DFT-PBE run on (110) Th₃Si₂ surface [P4/mbm, no. 127] finished: surface energy σ = 1.49 J m-2
r²SCAN+rVV10 run on Li2PtAl [F-43m], (110) surface finished: surface energy σ = 1.27 J m-2
DFT-r2SCAN run on (100) Pd₂CaBa₂ surface [P4/mbm, no. 127] finished: surface energy σ = 0.49 J m-2
DFT-r2SCAN run on (001) ThNdP₃Se surface [P2₁/m, no. 11] finished: surface energy σ = 0.37 J m-2
DFT-r2SCAN run on (103) Ag₂PrGe₂ surface [I4/mmm, no. 139] finished: surface energy σ = 0.93 J m-2
r²SCAN+rVV10 run on (201̄) CsN₃ surface [C2/m, no. 12] finished: surface energy σ = 0.32 J m-2
DFT-r2SCAN run on (0001) Be surface [P6₃/mmc, no. 194] finished: surface energy σ = 1.80 J m-2; vs experiment: Be (hcp, P63/mmc): mean surface energy = 1 J/m²
DFT-r2SCAN run on (110) CsCl-type RuSi surface finished: surface energy σ = 1.68 J m-2
DFT-r2SCAN run on (001) Ru₂TbSi₂ surface [I4/mmm, no. 139], different surface termination finished: surface energy σ = 1.68 J m-2
r²SCAN+rVV10 run on (112) TlF surface [P4/nmm, no. 129] finished: surface energy σ = 0.29 J m-2
DFT-r2SCAN run on (011) Pd₂Sr₂Na surface [Immm, no. 71], different surface termination (remark: perhaps lowered by a distortion) finished: surface energy σ = 0.48 J m-2
DFT-PBE run on (101) LaCa₂Ba₃Si₃ surface [Pmmn, no. 59] finished: surface energy σ = 0.50 J m-2
vdW-DF3-opt2 run on (110) elpasolite BiNaCs₂Cl₆ surface finished: surface energy σ = 0.27 J m-2
DFT-r2SCAN run on (111) PbOF surface [P4̄m2, no. 115] (remark: perhaps lowered by a distortion) finished: surface energy σ = 0.24 J m-2
r²SCAN+rVV10 run on (211) MoTa surface [Pm3̄m, no. 221] finished: surface energy σ = 3.56 J m-2
DFT-PBE run on (0001) 1T-NiTe₂ surface [P3̄m1, no. 164], ISPIN = 1 finished: surface energy σ = 0.13 J m-2
DFT-r2SCAN run on (001) Pd₂Hf₃Ca surface [P4/mmm, no. 123], different surface termination finished: surface energy σ = 1.31 J m-2
DFT-PBE run on (0001) Ga₆Y₂Cs surface [P6/mmm, no. 191] finished: surface energy σ = 0.26 J m-2
DFT-r2SCAN run on (0001) Al₃ZnAs₄ surface [P6₃mc, no. 186] finished: surface energy σ = 0.81 J m-2
DFT-PBE run on (001) PtW surface [Pmma, no. 51] finished: surface energy σ = 2.20 J m-2
DFT-r2SCAN run on (221) PbPd₃ surface [Pm3̄m, no. 221] finished: surface energy σ = 1.25 J m-2
DFT-PBE run on (0001) Pa₃O₆Cl surface [R3̄m, no. 166], different surface termination finished: surface energy σ = 0.48 J m-2
DFT-r2SCAN run on (0001) Sc₄LuN₅ surface [R3̄m, no. 166] finished: surface energy σ = 3.32 J m-2
DFT-r2SCAN run on (211) PtRhGe surface [Pnma, no. 62] finished: surface energy σ = 1.82 J m-2